## SrCaMgBi2 in Cmc2_1
r2SCAN+rVV10 results
elastic constant (C11): 82.6 GPa
elastic constant (C12): 30.2 GPa
elastic constant (C13): 21.6 GPa
elastic constant (C22): 64.7 GPa
elastic constant (C23): 14.7 GPa
elastic constant (C33): 47.7 GPa

## Ba3PtAl10O20 in C2/m
r2SCAN meta-GGA results
elastic constant (C11): 197 GPa
elastic constant (C12): 84.7 GPa
elastic constant (C13): 83.4 GPa
elastic constant (C22): 224 GPa
elastic constant (C23): 99.7 GPa
elastic constant (C33): 242 GPa

## La6CrGe2Se14 in P1
r2SCAN+rVV10 results
elastic constant (C11): 87.6 GPa
elastic constant (C12): 41.9 GPa
elastic constant (C13): 41.6 GPa
elastic constant (C22): 91.2 GPa
elastic constant (C23): 37.0 GPa
elastic constant (C33): 92.4 GPa

## Zn2TiO4 in C2/m
r2SCAN meta-GGA results
elastic constant (C44): 73.2 GPa
elastic constant (C55): 78.6 GPa
elastic constant (C66): 37.9 GPa
elastic constant (C15): -79.2 GPa
elastic constant (C25): -42.9 GPa
elastic constant (C35): -79.3 GPa

## C12H24Br2N6S3Zn in R3
r2SCAN+rVV10 results
elastic constant (C15): 0.4 GPa

## Ca2AgBiS4 in Fmm2
r2SCAN meta-GGA results
elastic constant (C44): 21.9 GPa
elastic constant (C55): 34.7 GPa
elastic constant (C66): 23.5 GPa

## Ca5Cu2Ga in I4/mcm
r2SCAN meta-GGA results
elastic constant (C11): 53.1 GPa
elastic constant (C12): 27.7 GPa
elastic constant (C13): 24.3 GPa
elastic constant (C33): 47.9 GPa
elastic constant (C44): 17.4 GPa
elastic constant (C66): 23.8 GPa

## MgCd2O3 in Cmc21
r2SCAN meta-GGA results
elastic constant (C44): 30.1 GPa
elastic constant (C55): 29.2 GPa
elastic constant (C66): 24.4 GPa

## YHfZr2P4 in P2/m
r2SCAN meta-GGA results
elastic constant (C44): 109 GPa
elastic constant (C55): 110 GPa
elastic constant (C66): 80.6 GPa
elastic constant (C15): -40.4 GPa
elastic constant (C25): 40.5 GPa
elastic constant (C35): -0.6 GPa

## C4H12N2O13Sr2 in P-1
r2SCAN+rVV10 results
elastic constant (C24): 1.3 GPa
elastic constant (C25): 3.0 GPa
elastic constant (C26): 4.1 GPa
elastic constant (C34): -6.3 GPa
elastic constant (C35): 16.2 GPa
elastic constant (C36): 0.9 GPa

## orthorhombic PdSe2 in Pbca
r2SCAN+rVV10 results
elastic constant (C44): 5.4 GPa
elastic constant (C55): 10.7 GPa
elastic constant (C66): 51.6 GPa

## La6MgZn in I4/mmm
r2SCAN meta-GGA results
elastic constant (C11): 53.6 GPa
elastic constant (C12): 13.6 GPa
elastic constant (C13): 26.2 GPa
elastic constant (C33): 40.8 GPa
elastic constant (C44): 31.7 GPa
elastic constant (C66): 19.9 GPa